DFT results

Q: What does DFT (PBEsol) give for AgCd2GaTe4 (Pm)?
A: The length of lattice vector a is 7.359 Å, the unit-cell edge length b is 4.471 Å, the c lattice constant is 7.813 Å, the D_calc is 5.896 g/cc, the average nearest-neighbour interatomic distance is 2.682 Å and the ∠(a, c) of the conventional cell is 90.18 degrees.